Simulation summary

We ran r2SCAN+rVV10 on 1L-In$_{2}$S$_{3}$ (α-In$_{2}$Se$_{3}$ type) (-1% equibiaxial strain, relaxation seeded with a polar structure, top/bottom metal coordination 6/4) (remark: not checked against measurements; another form is lower than the polar one) and found that its shortest In-S distance (In with 4 neighbors) is 2.38 Å, its longest In-S distance (In with 4 neighbors) is 2.50 Å, its shortest In-S distance (In with 6 neighbors) is 2.53 Å and its longest In-S distance (In with 6 neighbors) is 2.75 Å.